At the ωB97M(2)//PBE0-D3(BJ) level, the gas-phase reaction In(nacnac) → In + nacnac (nacnac: N,N'-dimethyl-2,4-pentanediiminato) (remark: not checked against measurements; spin-orbit coupling is treated only roughly) shows a bond dissociation enthalpy at 298 K of 338.0 kJ mol⁻¹. According to r2SCAN-D4//PBE0-D3(BJ), the gas-phase reaction Cu(hfac)2(SMe2) → Cu(hfac)2 + Me2S (hfac: hexafluoroacetylacetonato) (remark: this method missed its lab check) has a bond dissociation enthalpy at 298 K of 54.5 kJ mol⁻¹. According to ωB97M(2)//PBE0-D3(BJ), the gas-phase reaction YEtCl2 → YCl2 + Et (remark: not checked against measurements) has a bond dissociation enthalpy at 298 K of 268.2 kJ mol⁻¹. According to PBE0-D3(BJ), the gas-phase reaction IrCp(chd) → IrCp + chd (chd: 1,3-cyclohexadiene) (remark: not checked against measurements) has a bond dissociation enthalpy at 298 K of 465.7 kJ mol⁻¹ and a ΔS(298 K, 1 bar) for the reaction of 210 J/(mol K). At the ωB97M(2)//PBE0-D3(BJ) level, the gas-phase reaction Si(OMe)3(OCH2CF3) → Si(OMe)3 + OCH2CF3 (remark: not checked against measurements) shows a bond dissociation enthalpy at 298 K of 531.0 kJ mol⁻¹. According to PBE0-D3(BJ), the gas-phase reaction ZnMe(NiPr2) → ZnMe + NiPr2 (remark: not checked against measurements) has a bond dissociation enthalpy at 298 K of 285.6 kJ mol⁻¹ and a ΔS(298 K, 1 bar) for the reaction of 166 J/(mol K). According to ωB97M(2)//PBE0-D3(BJ), the gas-phase reaction Ru(iPr-amd)2 → Ru(iPr-amd) + iPr-amd (iPr-amd: N,N'-diisopropylacetamidinato) (remark: not checked against measurements; a ground state's spin is unsure) has a bond dissociation enthalpy at 298 K of 453.8 kJ mol⁻¹. At the ωB97M(2)//PBE0-D3(BJ) level, the gas-phase reaction ZnCl(OSiMe3) → ZnCl + OSiMe3 (remark: not checked against measurements) shows a bond dissociation enthalpy at 298 K of 431.8 kJ mol⁻¹. According to PBE0-D3(BJ), the gas-phase reaction Si(hmds)(OMe)3 → Si(OMe)3 + hmds (hmds: bis(trimethylsilyl)amido) (remark: not checked against measurements) has a bond dissociation enthalpy at 298 K of 486.9 kJ mol⁻¹ and a ΔS(298 K, 1 bar) for the reaction of 236 J/(mol K). According to ωB97M(2)//PBE0-D3(BJ), the gas-phase reaction Ti(allyl)Cl3 → TiCl3 + allyl (remark: not checked against measurements) has a bond dissociation enthalpy at 298 K of 187.5 kJ mol⁻¹. According to r2SCAN-D4//PBE0-D3(BJ), the gas-phase reaction MoCl3(OiPr)2 → MoCl2(OiPr)2 + Cl has a bond dissociation enthalpy at 298 K of 298.6 kJ mol⁻¹. At the r2SCAN-D4//PBE0-D3(BJ) level, the gas-phase reaction SnCl3(OSiMe3) → SnCl3 + OSiMe3 (remark: not checked against measurements) shows a bond dissociation enthalpy at 298 K of 352.3 kJ mol⁻¹. At the r2SCAN-D4//PBE0-D3(BJ) level, the gas-phase reaction BiEt → Bi + Et (remark: not checked against measurements) shows a bond dissociation enthalpy at 298 K of 136.9 kJ mol⁻¹. At the CCSD(T)//PBE0-D3(BJ) level, the gas-phase reaction In(iBu)3 → In(iBu)2 + iBu (remark: not checked against measurements) shows a bond dissociation enthalpy at 298 K of 254.5 kJ mol⁻¹. According to ωB97M-V//PBE0-D3(BJ), the gas-phase reaction Ni(allyl)(hfac) → Ni(hfac) + allyl (hfac: hexafluoroacetylacetonato) (remark: not checked against measurements; unsure, as CCSD(T) disagrees) has a bond dissociation enthalpy at 298 K of 238.7 kJ mol⁻¹, a Gibbs free energy of reaction at 298 K and 1 bar of 181 kJ mol⁻¹, a Gibbs free energy of reaction at 500 K and 1 bar of 140 kJ mol⁻¹ and a Gibbs free energy of reaction at 700 K and 1 bar of 100 kJ mol⁻¹. At the ωB97M-V//PBE0-D3(BJ) level, the gas-phase reaction TaOCl3 → TaOCl2 + Cl shows a bond dissociation enthalpy at 298 K of 466.8 kJ mol⁻¹, a Gibbs free energy of reaction at 298 K and 1 bar of 423 kJ mol⁻¹, a Gibbs free energy of reaction at 500 K and 1 bar of 394 kJ mol⁻¹ and a Gibbs free energy of reaction at 700 K and 1 bar of 366 kJ mol⁻¹. According to r2SCAN-D4//PBE0-D3(BJ), the gas-phase reaction SeH(nPr) → SeH + nPr has a bond dissociation enthalpy at 298 K of 243.9 kJ mol⁻¹. According to ωB97M(2)//PBE0-D3(BJ), the gas-phase reaction TiMe → Ti + Me (remark: a ground state's spin is unsure) has a bond dissociation enthalpy at 298 K of 205.0 kJ mol⁻¹. According to CCSD(T)//PBE0-D3(BJ), the gas-phase reaction Si2H6 → SiH3 + SiH3 has a bond dissociation enthalpy at 298 K of 317.1 kJ mol⁻¹. At the CCSD(T)//PBE0-D3(BJ) level, the gas-phase reaction HfCl3(OtBu) → HfCl3 + OtBu (remark: not checked against measurements) shows a bond dissociation enthalpy at 298 K of 542.6 kJ mol⁻¹. At the PBE0-D3(BJ) level, the gas-phase reaction MnF3 → MnF2 + F shows a bond dissociation enthalpy at 298 K of 303.6 kJ mol⁻¹ and a ΔS(298 K, 1 bar) for the reaction of 115 J/(mol K). At the PBE0-D3(BJ) level, the gas-phase reaction BiCl2(OtBu) → BiCl2 + OtBu (remark: not checked against measurements) shows a bond dissociation enthalpy at 298 K of 242.6 kJ mol⁻¹ and a ΔS(298 K, 1 bar) for the reaction of 182 J/(mol K). According to ωB97M-V//PBE0-D3(BJ), the gas-phase reaction ZrCl(OMe)3 → Zr(OMe)3 + Cl (remark: not checked against measurements) has a bond dissociation enthalpy at 298 K of 504.9 kJ mol⁻¹, a Gibbs free energy of reaction at 298 K and 1 bar of 460 kJ mol⁻¹, a Gibbs free energy of reaction at 500 K and 1 bar of 428 kJ mol⁻¹ and a Gibbs free energy of reaction at 700 K and 1 bar of 396 kJ mol⁻¹. At the PBE0-D3(BJ) level, the gas-phase reaction SbCl3(PH3) → SbCl3 + PH3 (remark: not checked against measurements; a ligand is only loosely held) shows a bond dissociation enthalpy at 298 K of 19.3 kJ mol⁻¹ and a ΔS(298 K, 1 bar) for the reaction of 114 J/(mol K). At the CCSD(T)//PBE0-D3(BJ) level, the gas-phase reaction SnH3(OMe) → SnH2(OMe) + H shows a bond dissociation enthalpy at 298 K of 313.5 kJ mol⁻¹. According to ωB97M-V//PBE0-D3(BJ), the gas-phase reaction GaH2(NMe2) → GaH(NMe2) + H (remark: not checked against measurements) has a bond dissociation enthalpy at 298 K of 344.7 kJ mol⁻¹, a Gibbs free energy of reaction at 298 K and 1 bar of 308 kJ mol⁻¹, a Gibbs free energy of reaction at 500 K and 1 bar of 282 kJ mol⁻¹ and a Gibbs free energy of reaction at 700 K and 1 bar of 256 kJ mol⁻¹. At the r2SCAN-D4//PBE0-D3(BJ) level, the gas-phase reaction SbMe2(tBu) → SbMe2 + tBu shows a bond dissociation enthalpy at 298 K of 184.2 kJ mol⁻¹. At the ωB97M(2)//PBE0-D3(BJ) level, the gas-phase reaction Hf(NEt2)(OMe)3 → Hf(NEt2)(OMe)2 + OMe (remark: not checked against measurements) shows a bond dissociation enthalpy at 298 K of 487.3 kJ mol⁻¹. According to ωB97M-V//PBE0-D3(BJ), the gas-phase reaction Ti(CH2SiMe3)Cl3 → TiCl3 + CH2SiMe3 (remark: unsure, as CCSD(T) disagrees) has a bond dissociation enthalpy at 298 K of 220.4 kJ mol⁻¹, a Gibbs free energy of reaction at 298 K and 1 bar of 162 kJ mol⁻¹, a Gibbs free energy of reaction at 500 K and 1 bar of 121 kJ mol⁻¹ and a Gibbs free energy of reaction at 700 K and 1 bar of 81 kJ mol⁻¹. At the ωB97M-V//PBE0-D3(BJ) level, the gas-phase reaction WBr3 → WBr2 + Br (remark: a ground state's spin is unsure) shows a bond dissociation enthalpy at 298 K of 354.2 kJ mol⁻¹, a Gibbs free energy of reaction at 298 K and 1 bar of 313 kJ mol⁻¹, a Gibbs free energy of reaction at 500 K and 1 bar of 284 kJ mol⁻¹ and a Gibbs free energy of reaction at 700 K and 1 bar of 254 kJ mol⁻¹. According to ωB97M-V//PBE0-D3(BJ), the gas-phase reaction Ga(iPr)Cl2 → GaCl2 + iPr (remark: not checked against measurements) has a bond dissociation enthalpy at 298 K of 279.8 kJ mol⁻¹, a Gibbs free energy of reaction at 298 K and 1 bar of 225 kJ mol⁻¹, a Gibbs free energy of reaction at 500 K and 1 bar of 186 kJ mol⁻¹ and a Gibbs free energy of reaction at 700 K and 1 bar of 148 kJ mol⁻¹. At the ωB97M(2)//PBE0-D3(BJ) level, the gas-phase reaction InMe2(NMe2) → InMe(NMe2) + Me (remark: not checked against measurements) shows a bond dissociation enthalpy at 298 K of 272.8 kJ mol⁻¹.